When holes in K2Mg(CO3)2·4H2O (space group P21/c) is calculated with HSE06 + spin-orbit coupling (remark: The holes are so heavy that they may hop rather than move in bands, which the calculation assumes), the thermoelectric power at 300 K and a carrier density of 1e+18 cm⁻³ is 837 uV/K, the thermoelectric power at 300 K and a carrier density of 1e+19 cm⁻³ is 639 uV/K, the thermoelectric power at 300 K and a carrier density of 1e+20 cm⁻³ is 440 uV/K and the thermoelectric power at 300 K and a carrier density of 1e+21 cm⁻³ is 242 uV/K.
When mobile holes (h⁺) in tetragonal TaHoBa2O6 (space group I4/m) is calculated with r2SCAN + spin-orbit coupling, the thermoelectric power at 300 K and a carrier density of 1e+18 cm⁻³ is 773 uV/K, the thermoelectric power at 300 K and a carrier density of 1e+19 cm⁻³ is 575 uV/K, the thermoelectric power at 300 K and a carrier density of 1e+20 cm⁻³ is 377 uV/K and the thermoelectric power at 300 K and a carrier density of 1e+21 cm⁻³ is 185 uV/K.
When mobile electrons in tetragonal Sn2ZnCdCu4S8 (space group P-42m) is calculated with HSE06 + spin-orbit coupling, the thermoelectric power at 300 K and a carrier density of 1e+18 cm⁻³ is -264 uV/K, the thermoelectric power at 300 K and a carrier density of 1e+19 cm⁻³ is -102 uV/K and the thermoelectric power at 300 K and a carrier density of 1e+20 cm⁻³ is -29 uV/K.
When mobile holes (h⁺) in brannerite-type V2ZnO6 is calculated with HSE06 + spin-orbit coupling, the thermoelectric power at 300 K and a carrier density of 1e+18 cm⁻³ is 621 uV/K, the thermoelectric power at 300 K and a carrier density of 1e+19 cm⁻³ is 423 uV/K, the thermoelectric power at 300 K and a carrier density of 1e+20 cm⁻³ is 232 uV/K and the thermoelectric power at 300 K and a carrier density of 1e+21 cm⁻³ is 81 uV/K.